In₂PSb (space group P-4m2, No. 115) | PBEsol+D3(BJ)-ATM (remark: doubtful) | stiffness matrix element C44: 30.49 GPa | isotropic Poisson ratio (VRH): 0.326 | Vickers hardness HV from an empirical formula: 3.389 GPa | longitudinal sound velocity vl (polycrystalline): 3.981 km s⁻¹ | vt (polycrystal): 2.022 km s⁻¹ | θD^el: 219.8 K
MgZnO2 (space group R3m), +1.2% biaxial strain in the (0001) plane | PET-OMAD-S (machine-learned potential) | ΔE vs. the undeformed cell: 2.511 meV/atom | half-trace of the in-plane stress tensor (compression negative): 2.813 GPa
CuNi₂AgAl₄ (space group P4/mmm, No. 123) | PET-OMat-S (machine-learned potential) | stiffness matrix element C44: 81.29 GPa
Ge2SnSe2Te (space group I4/mmm) | DFT-LDA | volumetric mass density: 6.205 g/cm3 | ⟨dNN⟩: 2.747 Å | cell length a: 4.127 Å | c-axis length: 17.27 Å | avg. NN distance at the Ge site (6 neighbors): 2.892 Å
NaHZnSiO₄ (space group P2₁2₁2₁, No. 19), (100) biaxial strain, ε = +0.75% | GGA-PBEsol | cell length a: 5.138 Å | lattice parameter b: 7.716 Å | c-axis length: 9.405 Å | volumetric mass density: 3.232 g/cm3 | ⟨dNN⟩: 1.606 Å | shortest Na–neighbor distance in the first coordination shell: 2.441 Å
MnFe₂Ni₃ (space group P4/mmm, No. 123), (001) biaxial strain, ε∥ = +1%, ε⊥ = 0 | GGA-PBE (remark: doubtful) | ΔE vs. the undeformed cell: -1.298 meV/atom | half-trace of the in-plane stress tensor (compression negative): -2.021 GPa
SnGeBi₄Te₈, ultrathin sheet | GGA-PBEsol | electron affinity χ: 4.33 eV
AgAu₂ (space group Cmcm, No. 63) | GGA-PBE | volumetric mass density: 15.55 g/cm3 | ⟨dNN⟩: 2.922 Å | cell length a: 4.171 Å | lattice parameter b: 12.36 Å | c-axis length: 4.157 Å | avg. NN distance at the Ag site (12 neighbors): 2.933 Å